Computed values

Compound	Symmetry	Case	Theory	Result
Cu2 Mo1 Pt3	P4/mmm	+1% (001) biaxial strain	r²SCAN	a-axis length 2.796 Å; c lattice constant 10.85 Å; ρ 15.83 g/cm3; average nearest-neighbour interatomic distance 2.659 Å; shortest Cu–neighbor distance in the first coordination shell 2.616 Å; longest Cu–neighbour distance in the first coordination sphere 2.796 Å
As1 Bi1 K4 Na2	P-6m2	-	GGA-PBEsol	a-axis length 5.502 Å; c lattice constant 10.74 Å; ρ 2.869 g/cm3; average nearest-neighbour interatomic distance 3.307 Å